First-principles data

Within DFT-HSE06, Zn substituting for Mo in gamma-MoC in P-6m2 (1 in 18) is found to have a substitution energy of 4.67 eV.
In experiments on bulk AgGaTe2 (chalcopyrite, I-42d), the band gap is 1.32 eV (direct). Within DFT (LDA), the (010) surface of monoclinic silver gallium telluride in P21/c, No. 14 (8.2 Å thin film) is found to have a computed smallest direct gap of 1.171 eV.
trigonal CoPdCuSn in P3m1, No. 156 was studied in PBEsol+DMFT, where its largest lasting moment of a d shell in the paramagnet equals 0.474 μB, its largest instantaneous moment of a d shell equals 1.433 μB and its mass enhancement of the quasiparticles equals 1.507.
In experiments on MgGeP2 (sphalerite, F-43m), the band gap is 2.0 eV. chalcopyrite magnesium germanium phosphide was studied in MS0, where its computed widest gap near the Fermi level equals 2.054 eV and its computed gap between filled and empty levels equals 2.054 eV.
tetragonal Zr4Ru in I4/m, No. 87 was studied in HSEsol, where its density of states within about 0.2 eV of the Fermi level equals 0.877 states/eV per atom.
Within DFT-HSE06, the (11-20) surface of rhombohedral GaAlAsSb in R3m, No. 160 (8.4 Å thin film) is found to have an ionization energy of 5.29 eV.
tetragonal Ni5Pt3Si4 in I-42m, No. 121 was studied in optB88-vdW, where its formation energy equals -0.49 eV per atom.
The neutral hydrogen interstitial (H_i) in rhombohedral HfNbTi3C5 in R3m, No. 160 (40 atoms/cell) was studied in DFT-r2SCAN, where its density of states within about 0.4 eV of the Fermi level equals 0.216 states/eV per atom.